Calculated properties

| Compound | Functional | Remark | Forward activation barrier from the adsorbed reactant [eV] |
|---|---|---|---|
| reaction Mo(OH)* → Mo* + OH* on Si-terminated hexagonal MoSi2(10-11) | rev-vdW-DF2 | this method missed its lab check; the saddle has no imaginary mode on a rigid slab | 0.72 |
| *WO₂Cl → *WO₂ + *Cl on t-WSi₂(112) (tetragonal phase, Si-terminated) | rev-vdW-DF2 | this method missed its lab check; the saddle has no imaginary mode on a rigid slab; the surface itself rearranges | 0.35 |